{"compound": "Po", "space_group": "R-3m", "method": "HSE06", "electronic DOS in a window of about ±0.2 eV centered on the Fermi energy [states/eV per atom]": 0.440, "mean Fermi velocity ⟨vF⟩ [10⁵ m/s]": 20.34}
{"compound": "LiZrNiIn", "space_group": "F-43m, #216", "system": "neutral vacancy on the Zr sublattice, 32-site supercell", "method": "HSE06", "computed largest gap near EF [eV]": 0.296, "computed gap between the highest occupied and lowest unoccupied levels [eV]": 0.000}
{"compound": "Pd11In5", "space_group": "P2/m", "method": "r2SCAN+SOC", "electronic DOS in a window of about ±0.4 eV centered on the Fermi energy [states/eV per atom]": 0.349}
{"compound": "(100) WPtNi2 surface", "space_group": "I-4m2, #119", "system": "5.5-Å-thick slab", "method": "PBEsol", "computed VBM–CBM gap [eV]": 0.00}
{"compound": "CrB-type NiB", "system": "neutral He interstitial, B-rich environment, 24 atoms per supercell", "method": "PET-MAD-S 1.6 (machine-learned potential)", "E_f [eV]": 5.77}
{"compound": "ScInGaN3", "space_group": "Cc, #9", "system": "Y-for-Sc substitution, 1 out of 6", "method": "PBEsol", "energy of substitution [eV]": 0.47}
{"compound": "(100) Na4GaI5 surface", "space_group": "C2/m, #12", "system": "13.1-Å-thick slab", "method": "SCAN", "remark": "doubtful: it includes the strain energy of another functional's geometry", "surface energy γ [J m-2]": 0.30}
{"compound": "Ca2Fe2O4BrCl", "space_group": "Cm", "method": "HSE06", "largest atomic spin magnetic moment [Bohr magnetons]": 4.179}